First-principles data

InAl3Te4 in P63mc was studied in r2SCAN+rVV10, where its mean phonon frequency (In) equals 116 cm-1, its mean phonon frequency (Al) equals 266 cm-1 and its mean phonon frequency (Te) equals 100 cm-1.

Within r2SCAN+rVV10, P2S6V in P1, #1 is found to have a mean phonon frequency (V) of 213 cm-1, a mean phonon frequency (P) of 403 cm-1 and a mean phonon frequency (S) of 245 cm-1.

NiOSSr in P4/nmm, #129 was studied in DFT-r2SCAN, where its mean phonon frequency (Sr) equals 120 cm-1, its mean phonon frequency (Ni) equals 185 cm-1, its mean phonon frequency (O) equals 307 cm-1 and its mean phonon frequency (S) equals 246 cm-1.

Within r2SCAN+U, LiO4PV in Cmcm, #63 is found to have a mean phonon frequency (Li) of 379 cm-1, a mean phonon frequency (V) of 253 cm-1, a mean phonon frequency (P) of 647 cm-1 and a mean phonon frequency (O) of 521 cm-1.

Ba2IrO6Ta in Fm-3m, #225 was studied in DFT-r2SCAN, where its mean phonon frequency (Ba) equals 115 cm-1, its mean phonon frequency (Ir) equals 186 cm-1, its mean phonon frequency (Ta) equals 186 cm-1 and its mean phonon frequency (O) equals 428 cm-1.

Within r2SCAN+rVV10, F2HfO6P2 in P-3m1, #164 is found to have a mean phonon frequency (Hf) of 162 cm-1, a mean phonon frequency (P) of 672 cm-1, a mean phonon frequency (O) of 511 cm-1 and a mean phonon frequency (F) of 378 cm-1.

Within DFT-r2SCAN, Ag3Sc2Se6Y in C2/m, #12 is found to have a mean phonon frequency (Ag) of 48 cm-1, a mean phonon frequency (Y) of 130 cm-1, a mean phonon frequency (Sc) of 174 cm-1 and a mean phonon frequency (Se) of 129 cm-1.

Within DFT-r2SCAN, double perovskite Cs2F6InNa is found to have a mean phonon frequency (Cs) of 73 cm-1, a mean phonon frequency (Na) of 180 cm-1, a mean phonon frequency (In) of 181 cm-1 and a mean phonon frequency (F) of 242 cm-1.

Ba2YInTe5 in Cmc21 was studied in r2SCAN+rVV10, where its mean phonon frequency (Ba) equals 79 cm-1, its mean phonon frequency (Y) equals 126 cm-1, its mean phonon frequency (In) equals 113 cm-1 and its mean phonon frequency (Te) equals 93 cm-1.

perovskite barium zirconium trisulfide in Pnma, #62 was studied in r2SCAN+rVV10, where its mean phonon frequency (Ba) equals 77 cm-1, its mean phonon frequency (Zr) equals 158 cm-1 and its mean phonon frequency (S) equals 214 cm-1.

Ba3CuO6Pt in C2/c, #15 was studied in DFT-r2SCAN, where its mean phonon frequency (Ba) equals 110 cm-1, its mean phonon frequency (Cu) equals 200 cm-1, its mean phonon frequency (Pt) equals 189 cm-1 and its mean phonon frequency (O) equals 386 cm-1.

Within r2SCAN+rVV10, copper aluminium ditelluride in I-42d, #122 is found to have a mean phonon frequency (Cu) of 126 cm-1, a mean phonon frequency (Al) of 283 cm-1 and a mean phonon frequency (Te) of 117 cm-1.

Within r2SCAN+U, AgFeO8Se2 in C2/m, #12 is found to have a mean phonon frequency (Ag) of 72 cm-1, a mean phonon frequency (Fe) of 237 cm-1, a mean phonon frequency (Se) of 332 cm-1 and a mean phonon frequency (O) of 437 cm-1.

Within r2SCAN+rVV10, AgTe2Zn in I-42d, #122 is found to have a mean phonon frequency (Ag) of 94 cm-1, a mean phonon frequency (Zn) of 135 cm-1 and a mean phonon frequency (Te) of 105 cm-1.

BaLaAgTe2S in Cmcm was studied in r2SCAN+rVV10, where its mean phonon frequency (Ag) equals 81 cm-1, its mean phonon frequency (Ba) equals 79 cm-1, its mean phonon frequency (La) equals 106 cm-1, its mean phonon frequency (Te) equals 98 cm-1 and its mean phonon frequency (S) equals 201 cm-1.

Within r2SCAN+U, Ba2FeLaO6 in Fm-3m, #225 is found to have a mean phonon frequency (Ba) of 91 cm-1, a mean phonon frequency (La) of 155 cm-1, a mean phonon frequency (Fe) of 333 cm-1 and a mean phonon frequency (O) of 347 cm-1.